DFT results

Crystal & System & Method & Remark & net areal density of Ru atoms added per cycle at 100 °C [atoms/nm²] & net areal density of Ru atoms added per cycle at 200 °C [atoms/nm²] & net areal density of Ru atoms added per cycle at 300 °C [atoms/nm²] & net areal density of Ru atoms added per cycle at 400 °C [atoms/nm²] \\
\hline
thermal ALD of Ru on Ru(10-15) from Ru(acac)3, then H2 & doses: 10 Pa for 2 s then 100 Pa for 10 s, with 5 s purges, acac: acetylacetonate & a mean-field microkinetic model on RPBE//rev-vdW-DF2 (worse than guessing on published processes) & this model missed its lab check; every site acts as a step edge in the model; the precursor already loosens a ligand as it lands; the model has no sink for the precursor's carbon, so any that stays limits growth; no growth of Ru; that may be false, as this functional puts deposition too far uphill & 0.00 & 0.0062 & 0.0068 & 0.0076 \\